Simulation summary

Calculations on intermetallic MgAgZnSn (F4̄3m, #216) with optB88-vdW yield a density of states within about 0.2 eV of the Fermi level of 0.461 states/eV per atom and a mean Fermi velocity of 10.53 10⁵ m/s.

With HSE06@PBE, we obtain for HfZr2SiO8 (P-42m) (at 7.5 GPa) a calculated band gap of 6.02 eV.

Calculations on B1 KI with TPSS yield a calculated band gap of 4.24 eV. Experimentally, it has a band gap of 6.2 eV (B1 (NaCl-type)).

With DFT (PBE), we obtain for the barium strontium titanium oxide BaSrTi₂O₆ (I4mm, #107) ((001) plane strained biaxially by +2.4%) an energy relative to the unstrained cell of 12.49 meV/atom and a mean in-plane stress, positive in tension of 6.261 GPa.

Calculations on ZrNbCrN3 (Imm2) with SevenNet-0 (machine-learned potential) yield a formation energy of -0.99 eV/atom.

With DFT (PBEsol), we obtain for cubic KMnF₃ (using the RbMnF₃ cell parameters) a net magnetic moment of 0.00 μB/atom.

With DFT (r2SCAN), we obtain for GaAl2AsSb2 (Imm2) a formation energy of -0.32 eV/atom.

With PET-MAD-S 1.6 (machine-learned potential), we obtain for ordered Ta₀.₅Nb₀.₅C (P4/mmm, #123) a shear modulus (Hill average) of 134.1 GPa, a Young's modulus (Hill average) of 337.9 GPa, an elastic constant C11 of 401.8 GPa, an elastic constant C12 of 231.9 GPa, an elastic constant C13 of 67.75 GPa and an elastic constant C33 of 574.9 GPa.

Calculations on the gallium nitride GaN (P6₃/mmc, #194) with rev-vdW-DF2 (remark: doubtful) yield a hole mass (harmonic mean over directions) of 1.652 m_e. Measurements on GaN (zincblende, wurtzite) find a hole mass of 0.6 m_e (300 K).

With DFT (PBE), we obtain for Al₅GaAs₄Sb₂ (P1, #1) ((100) plane strained biaxially by +1%) an energy relative to the unstrained cell of 1.946 meV/atom and a mean in-plane stress, positive in tension of 1.230 GPa.

Calculations on Al₃B₃N₅Sb (P3m1, #156) with rev-vdW-DF2 (remark: doubtful: the cells may differ in a second way, such as a distortion that only some of them made, so their differences needn't come from the stated change) yield a formation energy of -0.44 eV/atom.

Calculations on B2 RuAl (Pm3̄m, #221) (uniaxially strained by -4.5% along [001], zero transverse strain) with DFT (LDA) yield a density of states within about 0.2 eV of the Fermi level of 0.707 states/eV per atom, a mean Fermi velocity of 6.063 10⁵ m/s, an energy relative to the unstrained cell of 31.64 meV/atom and a uniaxial stress, positive in tension of -18.85 GPa.